| Compound | Space group | System | Method | Remark | Density of states within about 0.2 eV of the Fermi level [states/eV per atom] |
|---|---|---|---|---|---|
| (001)-oriented cubic PdSe2 surface | #205 | film thickness 12.4 Å | PBE | doubtful | 0.478 |
| (110)-oriented tetragonal HfTaC2 surface | #123 | film thickness 4.5 Å | LDA | - | 0.286 |